PbSi₂C₃ (space group P3m1)
functional: DFT-PBEsol
theoretical direct gap Eg,dir: 1.237 eV

PbFCl-type bismuth oxide bromide
functional: GW (G0W0@LDA)
theoretical direct gap Eg,dir: 3.684 eV
measured: smallest direct gap = 3.0 eV (293 K, optical absorption)

ordered W₀.₅Mo₀.₅Se₁.₅Te₀.₅ (space group P3m1), -2.25% axial strain in the [11̄00] direction
functional: GW (G0W0@LDA)
remark: doubtful
theoretical direct gap Eg,dir: 0.891 eV

CuSn2SbBr8 (space group P4mm)
functional: rev-vdW-DF2
theoretical direct gap Eg,dir: 0.532 eV